Computed values

1. Sr2MgPuO6 in P2_1/c: r2SCAN + spin-orbit coupling VB spin splitting 0.00 meV, valence-band spin-splitting strength α_v 0.00 eV Å, spin splitting Δ_CB 0.00 meV, conduction band spin splitting parameter α_c 0.00 eV Å
2. Fr2RbF3 in Immm: r²SCAN electron effective mass 0.38 m_e
3. RhPd2Ga8 in C2/m: r²SCAN reflectance (λ = 450 nm) 57 %, reflectance (λ = 550 nm) 61 %, reflectance (λ = 633 nm) 63 %, reflectance (λ = 650 nm) 64 %
4. Pb3CuGe5O14 in C2/c: r²SCAN D_calc 6.67 g/cm^3
5. Cr2GeN in R-3m: r²SCAN shear modulus 74.5 GPa, Young modulus 189 GPa, Poisson ratio 0.27, D_calc 6.63 g/cm^3, bulk modulus under hydrostatic loading 136 GPa, universal elastic anisotropy index 0.05
6. Co3SnO8 in P63mc: r2SCAN+U 11 component of the elastic stiffness tensor in Voigt notation 282 GPa, 12 component of the elastic stiffness tensor in Voigt notation 101 GPa, 13 component of the elastic stiffness tensor in Voigt notation 101 GPa, 33 component of the elastic stiffness tensor in Voigt notation 207 GPa, 44 component of the elastic stiffness tensor in Voigt notation 58.7 GPa
7. C44H24N4 in P-1: r2SCAN+rVV10 energy above the convex hull 227 meV atom⁻¹, energy of cohesion 5.66 eV atom⁻¹, D_calc 1.40 g/cm^3
8. vacancy-ordered double perovskite Cs2TiI6: r2SCAN+rVV10 11 component of the elastic stiffness tensor in Voigt notation 20.3 GPa, 12 component of the elastic stiffness tensor in Voigt notation 11.1 GPa, 44 component of the elastic stiffness tensor in Voigt notation 10.5 GPa
9. CaIn2Ga4 in Cmcm: r²SCAN ρλ figure of merit along the worst transport axis 60.5 ×10⁻¹⁶ Ω m²
10. Sr2Au3Sb in Fmmm: r²SCAN reflectance (λ = 450 nm) 43 %, reflectance (λ = 550 nm) 45 %, reflectance (λ = 633 nm) 53 %, reflectance (λ = 650 nm) 53 %
11. Rb3Na3CrBr8 in C2/m: r2SCAN+U+rVV10 cell volume per atom 33 Å³ per atom
12. Sc2Zr3Zn2 in R3m: r²SCAN mean Bader effective charge Q_B of Sc 1.39 e, mean Bader effective charge Q_B of Zr 0.02 e, mean Bader effective charge Q_B of Zn -1.41 e
13. Cs2Ge4O7 in P-3m1: r²SCAN enthalpy of formation -1.8 eV atom⁻¹
14. Li2Pd(OH)6 in P-3: r2SCAN + spin-orbit coupling VB spin splitting 0.00 meV, valence-band spin-splitting strength α_v 0.00 eV Å, spin splitting Δ_CB 0.00 meV, conduction band spin splitting parameter α_c 0.00 eV Å
15. Rb3Y2UTe6 in C2/m: r2SCAN+rVV10 magnetic polarization J 0.078 T
16. CaLa2S2F4 in I4/mmm: r²SCAN m_h* (ab plane) 0.56 m_e, c-axis hole effective mass 30 m_e